Calculated properties

Task: estimate the PBEsol result for Ca2Pt2Ga (P-1).
Answer: density of states within about 0.4 eV of the Fermi level 0.359 states/eV per atom

Q: What does SCAN+rVV10 give for Cu₄AuHf (F4̄3m)?
A: The density of states within about 0.4 eV of the Fermi level is 0.418 states/eV per atom.

Task: estimate the MGGAC result for Pb substituting for Ti in L12 TiAl3 (Pm-3m) (1 in 8).
Answer: density of states within about 0.4 eV of the Fermi level 0.492 states/eV per atom

Task: estimate the rVV10 result for a neutral Hf vacancy (site 3 of 4) in Hf2Se3Te (P3m1) (36-atom cell).
Answer: density of states within about 0.4 eV of the Fermi level 0.157 states/eV per atom